Y3PbC (Pm-3m), r2SCAN structure | PBEsol + Boltzmann transport with a constant mean free path (remark: the same calculation in r2SCAN missed its lab check) | Hall carrier concentration nH at 295 K (from the magnitude of the mean RH): 0.800 ×10²² cm⁻³ | Hall mobility at 295 K normalized to a 1 nm mean free path: 3.55 cm²/(V s)
Ta2N (P-3m1, no. 164), relaxed using the r2SCAN functional | r2SCAN with spin–orbit coupling + Boltzmann transport with a constant mean free path (remark: the same calculation in r2SCAN missed its lab check) | Hall carrier concentration nH at 295 K (from the magnitude of the mean RH): 11.0 ×10²² cm⁻³ | Hall mobility at 295 K normalized to a 1 nm mean free path: 0.542 cm²/(V s)
La4C2Br5 (Immm, no. 71), crystal structure from r²SCAN, cell edges a, b, c in order of increasing length | PBEsol + Boltzmann transport with a constant mean free path (remark: the same calculation in r2SCAN missed its lab check; without dispersion, so weakly bound layers or chains may lie too far apart; may not be converged; so anisotropic that a polycrystal's value can lie far from the mean; numerically unsure, as it hardly conducts in one direction) | Hall carrier concentration nH at 295 K (from the magnitude of the mean RH): 0.896 ×10²² cm⁻³
MgIr3Si7 (R-3c), r2SCAN structure | PBEsol + Boltzmann transport with a constant mean free path (remark: the same calculation in r2SCAN missed its lab check) | Hall carrier concentration nH at 295 K (from the magnitude of the mean RH): 0.837 ×10²² cm⁻³ | Hall mobility at 295 K normalized to a 1 nm mean free path: 2.79 cm²/(V s)
LaNi2Sn2 (I4/mmm, no. 139), relaxed using the r2SCAN functional | LAK + Boltzmann transport with a constant mean free path (remark: the same calculation in r2SCAN missed its lab check) | Hall carrier concentration nH at 295 K (from the magnitude of the mean RH): 3.70 ×10²² cm⁻³ | Hall mobility at 295 K normalized to a 1 nm mean free path: 1.37 cm²/(V s)
BaPt2Ga2 (P21/c), r2SCAN structure, axes b < c < a | r2SCAN with spin–orbit coupling + Boltzmann transport with a constant mean free path (remark: the same calculation in r2SCAN missed its lab check; so anisotropic that a polycrystal's value can lie far from the mean) | Hall carrier concentration nH at 295 K (from the magnitude of the mean RH): 1.30 ×10²² cm⁻³ | Hall mobility at 295 K normalized to a 1 nm mean free path: 1.32 cm²/(V s)
LuPtGe (Pnma, no. 62), r2SCAN-relaxed structure, b < a < c | LAK + Boltzmann transport with a constant mean free path (remark: the same calculation in r2SCAN missed its lab check; so anisotropic that a polycrystal's value can lie far from the mean) | Hall carrier concentration nH at 295 K (from the magnitude of the mean RH): 2.65 ×10²² cm⁻³ | Hall mobility at 295 K normalized to a 1 nm mean free path: 1.34 cm²/(V s)
LaZn4 (Cmcm, no. 63), DFT-r2SCAN optimised structure, c0 < a0 < b0 | PBEsol + Boltzmann transport with a constant mean free path (remark: the same calculation in r2SCAN missed its lab check) | Hall carrier concentration nH at 295 K (from the magnitude of the mean RH): 5.66 ×10²² cm⁻³ | Hall mobility at 295 K normalized to a 1 nm mean free path: 0.676 cm²/(V s)